Simulation summary

Within PET-MAD-S 1.6 (machine-learned potential), LaYNi2Se6 (space group P4/mmm) is found to have a C11 of -183.2 GPa, a C12 of 384.6 GPa, a C13 of 63.13 GPa, a C33 of 109.2 GPa and a C44 of -107.9 GPa.

B3Al2P5 (space group R3m) was studied in DFT (PBE), where its ΔH_f equals -0.23 eV atom⁻¹.

Within PET-OMAD-S (machine-learned potential), orthorhombic ordered In0.4Sc0.6N (space group Immm) is found to have a bulk elastic modulus of 189 GPa.

rhombohedral ordered GeS0.5Se0.5 (space group R-3m) was studied in DFT (PBE), where its ΔH_f equals -0.20 eV atom⁻¹.

Within PBE+D3(BJ), hexagonal MoTaSe4 (space group P-6m2) is found to have a ΔH_f of -0.73 eV atom⁻¹.

Ga5PAs4 (space group R3m) (+1.5% biaxial strain in the (0001) plane, other dimensions held) was studied in PET-OMat-S (machine-learned potential), where its ΔE vs. the undeformed cell equals 4.968 meV per atom and its direction-averaged in-plane stress σ_ip (positive for tension) equals 2.198 GPa.

trigonal Mg2SbCl (space group P3m1) was studied in PET-OMat-S (machine-learned potential), where its ΔH_f equals -0.86 eV atom⁻¹.

Within RPBE, a two-dimensional crystal of WMo2ReS8 is found to have a theoretical bandgap energy of 0.00 eV.

monoclinic HfSi5N8 (space group Pm) was studied in GFN1-xTB (tight binding) (remark: without LO-TO splitting), where its ω_max(Γ) equals 964 cm⁻¹.

Within LAK, trigonal BeAl2CSi (space group P3m1) (3 GPa) is found to have a density of states within about 0.2 eV of the Fermi energy of 0.061 states/eV per atom.

cubic perovskite BaRuO3 (space group Pm-3m) was studied in DFT (PBEsol), where its density of states within about 0.2 eV of the Fermi energy equals 0.595 states/eV per atom, its spin polarisation of the electronic states near the Fermi level equals 5.63 % and its largest single-site spin moment (m_max) equals 1.112 μ_B.

trigonal ordered InSe0.25S0.75 (space group P-3m1) ((0001) plane strained biaxially by +2%, remaining dimensions unchanged) was studied in r²SCAN+D3(BJ), where its electron effective mass m* equals 0.15 m0.

Ta4Nb3C7 (space group R3m) was studied in DFT (PBEsol), where its cell volume per atom equals 11.0 A^3/atom.

Within DFT (PBEsol), CaHfCd4Sb4 (space group P2/m) is found to have a ΔH_f of -0.19 eV atom⁻¹.

monoclinic TaBiP2O10 (space group Pm) was studied in DFT (PBE) (remark: doubtful), where its density of states within about 0.4 eV of the Fermi energy equals 0.379 states/eV per atom.

Within DFT (PBEsol), 4H diamond (carbon) (space group P6_3/mmc) (+0.8% uniaxial deformation along [0001]) (remark: without LO-TO splitting) is found to have an ω_max(Γ) of 1306 cm⁻¹. Experimentally, unstrained C (diamond, Fd-3m) has a highest zone-centre phonon of 1332 cm⁻¹ (single crystal, T2g, Raman).